Crystal & Theory & d(C–H) at the transition state for the bond being cleaved [Å] & Magnitude of the TS imaginary frequency with the slab atoms held fixed [cm-1] & q_Bader(ads) at the TS [e] & ΔE_ZPE‡ for the forward reaction [eV] \\
\hline
elementary step cyclo[C(CCH3)CHCH(O)CHCH]* → cyclo[C(CCH2)CHCH(O)CHCH]* + H* on the Ru(10-11) surface & rev-vdW-DF2 & 1.53 & 857 & -1.21 & -0.10 \\